DFT results

Rb2AgCoCl6 [Fm-3m] by r2SCAN+rVV10 => density 3.87 g/cm³, cohesive energy 3.24 eV/atom